Calculated properties

We ran vdW-DF-cx on Sc₃Ru₂Ni (P4/mmm, tetragonal) (remark: doubtful) and found that its density of electronic states g(E) within roughly 0.2 eV on either side of the Fermi level is 0.403 states/eV per atom.

We ran AM05 on the (100) Sr₂Pt₂In surface (C2/c, monoclinic) (t_film = 5.0 Å) (remark: doubtful) and found that its density of electronic states g(E) within roughly 0.2 eV on either side of the Fermi level is 0.571 states/eV per atom.

When the (11-20) PdNiCu₂ surface (R-3m, rhombohedral) (t_film = 3.9 Å) is calculated with HSEsol, the density of electronic states g(E) within roughly 0.2 eV on either side of the Fermi level is 0.276 states/eV per atom, the electron spin polarization in an energy window around E_F is 16.05 % and the largest single-site spin moment (m_max) is 0.918 μ_B.

When the (110) Mg₃PdZn surface (C2/m, monoclinic) (t_film = 8.7 Å) is calculated with r2SCAN meta-GGA (remark: doubtful), the density of electronic states g(E) within roughly 0.2 eV on either side of the Fermi level is 0.365 states/eV per atom.

When the (11-20) surface of TiNb3CN3 (R3m) (6.2 Å film) is calculated with GGA-PBEsol, the density of electronic states g(E) within roughly 0.2 eV on either side of the Fermi level is 0.546 states/eV per atom.

We ran r2SCAN meta-GGA on a film with its surfaces parallel to the (110) planes of Mg₂ZrTi (with a thickness of about 8 Å) and found that its density of electronic states g(E) within roughly 0.2 eV on either side of the Fermi level is 1.032 states/eV per atom.

We ran r2SCAN meta-GGA on the (311) PtIn₂ surface (Fm-3m, cubic) (t_film = 9.6 Å) and found that its density of electronic states g(E) within roughly 0.2 eV on either side of the Fermi level is 0.519 states/eV per atom.

When the (10-11) surface of Pt3Zn2 (R-3m) (9.7 Å film) is calculated with HSE06 hybrid DFT, the density of electronic states g(E) within roughly 0.2 eV on either side of the Fermi level is 0.393 states/eV per atom.

We ran HISS on the (11-20) PdNi₅ surface (P-6m2, hexagonal) (t_film = 6.3 Å) and found that its density of electronic states g(E) within roughly 0.2 eV on either side of the Fermi level is 0.154 states/eV per atom, its electron spin polarization in an energy window around E_F is 14.87 % and its largest single-site spin moment (m_max) is 1.041 μ_B.

We ran HSE06 hybrid DFT on the (100) ZrRuAl surface (Cmcm, orthorhombic) (t_film = 4.1 Å) and found that its density of electronic states g(E) within roughly 0.2 eV on either side of the Fermi level is 0.517 states/eV per atom.

We ran rev-vdW-DF2 on the (10-10) surface of Y3Rh2PdIn3 (P-62m) (6.5 Å film) and found that its density of electronic states g(E) within roughly 0.2 eV on either side of the Fermi level is 0.710 states/eV per atom.

We ran r2SCAN+rVV10 on the (001) IrNi₃B₂ surface (C2/m, monoclinic) (t_film = 12.0 Å) and found that its density of electronic states g(E) within roughly 0.2 eV on either side of the Fermi level is 0.550 states/eV per atom.

When the (10-10) Ta₂Mn₃Si surface (P6₃/mmc, hexagonal) (t_film = 8.3 Å) is calculated with HSE06 hybrid DFT, the density of electronic states g(E) within roughly 0.2 eV on either side of the Fermi level is 0.444 states/eV per atom and the largest single-site spin moment (m_max) is 4.003 μ_B.

When the (11-20) Zr₂TaMoC₄ surface (R3m, rhombohedral) (t_film = 6.4 Å) is calculated with r2SCAN meta-GGA, the density of electronic states g(E) within roughly 0.2 eV on either side of the Fermi level is 0.403 states/eV per atom.

When the (0001) TaZn₃ surface (P6₃/mmc, hexagonal) (t_film = 20.0 Å) is calculated with GGA-PBEsol (remark: doubtful), the density of electronic states g(E) within roughly 0.2 eV on either side of the Fermi level is 0.541 states/eV per atom.

When TiV3C2P2 (P3m1) is calculated with GGA-PBEsol, the density of electronic states g(E) within roughly 0.2 eV on either side of the Fermi level is 0.356 states/eV per atom, the Voigt–Reuss–Hill shear modulus is 160.0 GPa, the Hill-averaged Young's modulus is 390.5 GPa, the elastic stiffness coefficient c11 is 390.3 GPa, the elastic stiffness coefficient c12 is 118.5 GPa and the elastic stiffness coefficient c13 is 168.1 GPa.

We ran GGA-PBEsol on the (10-10) surface of RhIn2 (P-62m) (19.2 Å film) and found that its density of electronic states g(E) within roughly 0.2 eV on either side of the Fermi level is 0.442 states/eV per atom.

When the (100) surface of BaPtSi3 (I4mm) (8.8 Å film) is calculated with GAM (remark: doubtful), the density of electronic states g(E) within roughly 0.2 eV on either side of the Fermi level is 0.398 states/eV per atom.

When a 2D sheet of MoVS₃Se (Pm, monoclinic) (2-layer) is calculated with BEEF-vdW, the density of electronic states g(E) within roughly 0.2 eV on either side of the Fermi level is 0.588 states/eV per atom.

We ran mBEEF on Ag₆Al (C2/m, monoclinic) and found that its density of electronic states g(E) within roughly 0.2 eV on either side of the Fermi level is 0.271 states/eV per atom.

We ran r2SCAN meta-GGA on MoFeRhNi (I-4m2, tetragonal) and found that its density of electronic states g(E) within roughly 0.2 eV on either side of the Fermi level is 0.577 states/eV per atom, its Fermi velocity averaged over the Fermi surface is 3.955 10⁵ m/s, its electron spin polarization in an energy window around E_F is -5.43 % and its largest single-site spin moment (m_max) is 2.733 μ_B.

When the (100) surface of Pt4ZnAl3 (I4/mmm) (8.0 Å film) is calculated with r2SCAN+SOC (remark: doubtful), the density of electronic states g(E) within roughly 0.2 eV on either side of the Fermi level is 0.256 states/eV per atom.

When the (11-20) surface of CrMoCN (P-3m1) (5.5 Å film) is calculated with r2SCAN+rVV10 (remark: doubtful), the density of electronic states g(E) within roughly 0.2 eV on either side of the Fermi level is 0.459 states/eV per atom and the electron spin polarization in an energy window around E_F is 18.53 %.

When Nb₂CrRu (P4/mmm, tetragonal) is calculated with r2SCAN meta-GGA, the density of electronic states g(E) within roughly 0.2 eV on either side of the Fermi level is 0.393 states/eV per atom and the Fermi velocity averaged over the Fermi surface is 4.207 10⁵ m/s.

When PdZn5 (Amm2) is calculated with HSE06 hybrid DFT, the density of electronic states g(E) within roughly 0.2 eV on either side of the Fermi level is 0.242 states/eV per atom.

When the (010) surface of TaW2Mo4 (Cm) (4.7 Å film) is calculated with r2SCAN meta-GGA, the density of electronic states g(E) within roughly 0.2 eV on either side of the Fermi level is 1.042 states/eV per atom.

When IrSnS₄ (C2/m, monoclinic) is calculated with r2SCAN+SOC, the density of electronic states g(E) within roughly 0.2 eV on either side of the Fermi level is 0.713 states/eV per atom.

We ran SCAN+rVV10 on Ta₃Mo₄ (R-3m, rhombohedral) and found that its density of electronic states g(E) within roughly 0.2 eV on either side of the Fermi level is 0.460 states/eV per atom.

We ran DFT-LDA on a film with its surfaces parallel to the (11-20) planes of LaHg₂ (≈8 Å thick, Hg → Cu substitution at the outermost Hg sites) and found that its density of electronic states g(E) within roughly 0.2 eV on either side of the Fermi level is 0.918 states/eV per atom.

When the (110) Y₃Pd₂Al surface (P4/mmm, tetragonal) (t_film = 9.8 Å) is calculated with GGA-PBEsol, the density of electronic states g(E) within roughly 0.2 eV on either side of the Fermi level is 0.626 states/eV per atom.

We ran rev-vdW-DF2 on the (100) VW surface (P4/nmm, tetragonal) (t_film = 9.2 Å) and found that its density of electronic states g(E) within roughly 0.2 eV on either side of the Fermi level is 1.093 states/eV per atom.

When the (110) Cd₂SSe surface (I4₁/amd, tetragonal) (t_film = 5.9 Å) is calculated with DFT-LDA, the density of electronic states g(E) within roughly 0.2 eV on either side of the Fermi level is 0.462 states/eV per atom.